First-principles data

Crystal	Symmetry	Case	Theory	Remark	Result
AgRu	R-3m	(11-20) surface, 9.5 Å film	vdW-DF3-opt1	doubtful: it includes the strain energy of another functional's geometry	specific surface energy 1.87 J m-2
AlGa2Mg3	-	(010)-oriented film, ~7 Å thick ({001} of the parent tetragonal lattice)	DFT-PBEsol	-	density of states N(E) averaged over approximately E_F ± 0.2 eV 0.428 states/eV per atom